First-principles data

compound	space group	case	method	remark	result
Pb5HgTe6	C2/m	neutral missing tellurium atom (VTe) (site 1 of 2), 36-site supercell, all Δμ = 0 relative to the elemental phases	SevenNet-0 (machine-learned potential)	doubtful: the cell's symmetry or starting geometry may have kept it from a lower structure	formation energy E_f 0.71 eV
Ba2SrAg	Pnma	(100) surface, 8.5 Å slab	r2SCAN meta-GGA	-	mean density of states in a window of roughly ±0.2 eV centred on EF 1.219 states/eV per atom